When an In atom (bonded to 6 O; to 5 O without the defect; 3.84 Å from the defect) at interstitial H (charge +1; as a hydroxyl; nearest metals Zn at 2.4 Å, Zn at 2.6 Å, In at 2.7 Å, In at 2.7 Å and In at 2.8 Å) in amorphous indium gallium zinc oxide with an atomic ratio of In:Ga:Zn = 2:2:1 is calculated with DFT-r2SCAN (remark: not checked against measurements; a learned potential made the glass; without the cell's charged background, about 0.2 eV higher per unit of positive charge; with the core hole its sign may differ), the ΔE_B(In 1s, initial state) with respect to the pristine-film In average is 0.03 eV and the initial-state chemical shift of the In 1s XPS binding energy from the same atom's defect-free value is -0.24 eV.

When an In atom (bonded to 5 O; 3.57 Å from the defect) at interstitial H (charge -1; as H on metal; nearest metals In at 1.8 Å, In at 2.0 Å, In at 2.4 Å, In at 3.2 Å and In at 3.6 Å) in amorphous indium gallium zinc oxide with an atomic ratio of In:Ga:Zn = 4:1:1 is calculated with DFT-r2SCAN (remark: not checked against measurements; a learned potential made the glass; the structure isn't a minimum in HSE06; usually not the lowest form at this charge; includes a lasting rearrangement of the glass; without the cell's charged background, about 0.2 eV higher per unit of positive charge; with the core hole its sign may differ), the ΔE_B(In 1s, initial state) with respect to the pristine-film In average is -0.18 eV and the initial-state chemical shift of the In 1s XPS binding energy from the same atom's defect-free value is -0.04 eV.

We ran DFT-r2SCAN on an In atom (bonded to 5 O; to 6 O without the defect; 2.97 Å from the defect) at interstitial H (charge +1; as a hydroxyl; nearest metals In at 2.8 Å, Zn at 2.9 Å, In at 3.0 Å, Zn at 3.0 Å and In at 3.1 Å) in amorphous InGaZnO4 of low density (5.24 g/cm³) (remark: not checked against measurements; a learned potential made the glass; includes a lasting rearrangement of the glass; without the cell's charged background, about 0.2 eV higher per unit of positive charge; with the core hole its sign may differ) and found that its ΔE_B(In 1s, initial state) with respect to the pristine-film In average is 0.20 eV and its initial-state chemical shift of the In 1s XPS binding energy from the same atom's defect-free value is 0.30 eV.

We ran DFT-r2SCAN on an In atom (bonded to 5 O; 3.11 Å from the defect) at interstitial H (charge +1; as a hydroxyl; nearest metals Zn at 2.4 Å, In at 2.6 Å, Ga at 2.7 Å, In at 3.1 Å and In at 3.1 Å) in amorphous In-Ga-Zn oxide (In:Ga:Zn = 3:1:1) (remark: not checked against measurements; a learned potential made the glass; without the cell's charged background, about 0.2 eV higher per unit of positive charge; with the core hole its sign may differ) and found that its ΔE_B(In 1s, initial state) with respect to the pristine-film In average is 0.16 eV and its initial-state chemical shift of the In 1s XPS binding energy from the same atom's defect-free value is 0.13 eV.

When an In atom (bonded to 5 O and 1 H; to 5 O without the defect; 1.96 Å from the defect) at interstitial H (charge -1; as H on metal; nearest metals Zn at 1.7 Å, In at 2.0 Å, Ga at 2.7 Å, In at 3.2 Å and In at 3.3 Å) in amorphous indium gallium zinc oxide with an atomic ratio of In:Ga:Zn = 2:1:1 is calculated with DFT-r2SCAN (remark: not checked against measurements; a learned potential made the glass; usually not the lowest form at this charge; without the cell's charged background, about 0.2 eV higher per unit of positive charge; with the core hole its sign may differ), the ΔE_B(In 1s, initial state) with respect to the pristine-film In average is 0.17 eV and the initial-state chemical shift of the In 1s XPS binding energy from the same atom's defect-free value is -0.17 eV.

We ran DFT-r2SCAN on an In atom (neighbours O at 2.08, 2.17, 2.18, 2.25, 2.27 and 2.36 Å; nearest metal Ga at 3.17 Å) in amorphous indium gallium oxide with an atomic In:Ga ratio of 1:2 (defect-free, melt-quenched sample 1) (remark: not checked against measurements; a learned potential made the glass) and found that its ΔE_B(In 1s, initial state) with respect to the pristine-film In average is 0.33 eV.

We ran DFT-r2SCAN on an In atom (neighbours O at 2.05, 2.06, 2.13, 2.17 and 2.20 Å; nearest metal Ga at 3.07 Å) in amorphous indium gallium oxide with an atomic In:Ga ratio of 1:1 (defect-free, melt-quenched sample 2) (remark: not checked against measurements; a learned potential made the glass) and found that its ΔE_B(In 1s, initial state) with respect to the pristine-film In average is -0.14 eV.

When an In atom (bonded to 5 O and 1 H; to 6 O without the defect; 1.96 Å from the defect) at an O vacancy holding two H (charge 0; as two H on metals; the missing O was bonded to 1 In and 3 Zn; nearest metals Zn at 2.1 Å, Zn at 2.1 Å, Zn at 2.3 Å, In at 2.3 Å and Zn at 3.2 Å) in amorphous In-Zn oxide (In:Zn = 1:3) is calculated with DFT-r2SCAN (remark: not checked against measurements; a learned potential made the glass; with the core hole its sign may differ), the ΔE_B(In 1s, initial state) with respect to the pristine-film In average is 0.66 eV and the initial-state chemical shift of the In 1s XPS binding energy from the same atom's defect-free value is 0.33 eV.

We ran DFT-r2SCAN on an In atom (bonded to 6 O; 3.40 Å from the defect) at an O vacancy (charge +2; the missing O was bonded to 1 In and 2 Ga; nearest metals In at 2.2 Å, Ga at 2.2 Å, Ga at 2.3 Å, In at 3.4 Å and Zn at 3.4 Å) in amorphous In-Ga-Zn oxide (In:Ga:Zn = 2:3:1) (remark: not checked against measurements; a learned potential made the glass; without the cell's charged background, about 0.2 eV higher per unit of positive charge; with the core hole its sign may differ) and found that its ΔE_B(In 1s, initial state) with respect to the pristine-film In average is 0.04 eV and its initial-state chemical shift of the In 1s XPS binding energy from the same atom's defect-free value is -0.12 eV.

We ran DFT-r2SCAN on an In atom (bonded to 5 O; 3.95 Å from the defect) at interstitial H (charge +1; as a hydroxyl; nearest metals Zn at 2.5 Å, In at 2.7 Å, Zn at 2.8 Å, Ga at 3.0 Å and Zn at 3.0 Å) in amorphous indium gallium zinc oxide with an atomic ratio of In:Ga:Zn = 1:3:2 (remark: not checked against measurements; a learned potential made the glass; without the cell's charged background, about 0.2 eV higher per unit of positive charge; with the core hole its sign may differ) and found that its ΔE_B(In 1s, initial state) with respect to the pristine-film In average is 0.42 eV and its initial-state chemical shift of the In 1s XPS binding energy from the same atom's defect-free value is 0.01 eV.

We ran DFT-r2SCAN on an In atom (bonded to 5 O; to 6 O without the defect; 2.45 Å from the defect) at an O vacancy (charge +2; the missing O was bonded to 3 In and 1 Zn; nearest metals In at 2.4 Å, In at 2.5 Å, Zn at 2.7 Å, In at 2.9 Å and Zn at 3.1 Å) in amorphous indium gallium zinc oxide with an atomic ratio of In:Ga:Zn = 5:1:6 (remark: not checked against measurements; a learned potential made the glass; without the cell's charged background, about 0.2 eV higher per unit of positive charge; with the core hole its sign may differ) and found that its ΔE_B(In 1s, initial state) with respect to the pristine-film In average is 0.51 eV and its initial-state chemical shift of the In 1s XPS binding energy from the same atom's defect-free value is 0.49 eV.

We ran DFT-r2SCAN on an In atom (bonded to 5 O; 2.98 Å from the defect) at an O vacancy holding two H (charge +2; as one H on metal and a hydroxyl; the missing O was bonded to 1 In and 2 Zn; nearest metals Zn at 1.9 Å, In at 2.2 Å, Zn at 2.4 Å, In at 3.1 Å and Zn at 3.6 Å) in amorphous indium gallium zinc oxide with an atomic ratio of In:Ga:Zn = 2:1:3 (remark: not checked against measurements; a learned potential made the glass; without the cell's charged background, about 0.2 eV higher per unit of positive charge; with the core hole its sign may differ) and found that its ΔE_B(In 1s, initial state) with respect to the pristine-film In average is 0.45 eV and its initial-state chemical shift of the In 1s XPS binding energy from the same atom's defect-free value is 0.31 eV.

When an In atom (bonded to 4 O and 1 H; to 5 O without the defect; 1.92 Å from the defect) at interstitial H (charge -1; as H on metal; nearest metals In at 1.9 Å, In at 1.9 Å, In at 2.8 Å, In at 3.0 Å and In at 3.3 Å) in amorphous indium gallium oxide with an atomic In:Ga ratio of 2:1 is calculated with DFT-r2SCAN (remark: not checked against measurements; a learned potential made the glass; usually not the lowest form at this charge; includes a lasting rearrangement of the glass; without the cell's charged background, about 0.2 eV higher per unit of positive charge; with the core hole its sign may differ), the ΔE_B(In 1s, initial state) with respect to the pristine-film In average is 0.40 eV and the initial-state chemical shift of the In 1s XPS binding energy from the same atom's defect-free value is 0.06 eV.

When an In atom (bonded to 5 O; 2.33 Å from the defect) at interstitial H (charge -1; as a hydroxyl; nearest metals In at 2.3 Å, In at 2.5 Å, Zn at 2.5 Å, In at 2.6 Å and In at 2.8 Å) in amorphous indium gallium zinc oxide with an atomic ratio of In:Ga:Zn = 4:2:3 is calculated with DFT-r2SCAN (remark: not checked against measurements; a learned potential made the glass; metals trap two of the electrons, and in HSE06 such forms are almost never as stable as charge +1; without the cell's charged background, about 0.2 eV higher per unit of positive charge; with the core hole its sign may differ), the ΔE_B(In 1s, initial state) with respect to the pristine-film In average is 0.34 eV and the initial-state chemical shift of the In 1s XPS binding energy from the same atom's defect-free value is 0.41 eV.

We ran DFT-r2SCAN on an In atom (bonded to 5 O and 1 H; to 6 O without the defect; 2.15 Å from the defect) at an O vacancy holding two H (charge +2; as one H on metal and a hydroxyl; the missing O was bonded to 3 In and 1 Zn; nearest metals Zn at 1.9 Å, In at 2.2 Å, In at 2.2 Å, In at 2.7 Å and Zn at 3.3 Å) in amorphous In-Zn oxide (In:Zn = 1:1) (remark: not checked against measurements; a learned potential made the glass; the structure isn't a minimum in HSE06; without the cell's charged background, about 0.2 eV higher per unit of positive charge; with the core hole its sign may differ) and found that its ΔE_B(In 1s, initial state) with respect to the pristine-film In average is 0.41 eV and its initial-state chemical shift of the In 1s XPS binding energy from the same atom's defect-free value is 0.37 eV.

We ran DFT-r2SCAN on an In atom (bonded to 5 O; 3.41 Å from the defect) at an O vacancy (charge +2; the missing O was bonded to 1 In and 2 Ga; nearest metals Ga at 2.1 Å, In at 2.3 Å, Ga at 2.8 Å, In at 3.4 Å and Ga at 3.4 Å) in amorphous In-Ga oxide (In:Ga = 3:1) (remark: not checked against measurements; a learned potential made the glass; includes a lasting rearrangement of the glass; without the cell's charged background, about 0.2 eV higher per unit of positive charge; with the core hole its sign may differ) and found that its ΔE_B(In 1s, initial state) with respect to the pristine-film In average is -0.05 eV and its initial-state chemical shift of the In 1s XPS binding energy from the same atom's defect-free value is -0.03 eV.